Calculated properties

HSE06 run on tetragonal Mg2AgPtSb2 (P-4m2, no. 115) (remark: doubtful: it includes the strain energy of another functional's geometry) finished: mixing energy relative to MgPtSb and MgAgSb in the F-43m structure = -6.247 meV/atom
HSE06 run on cubic Mg4Ag3PtSb4 (P-43m, no. 215) (remark: doubtful: it includes the strain energy of another functional's geometry) finished: mixing energy relative to MgPtSb and MgAgSb in the F-43m structure = -8.556 meV/atom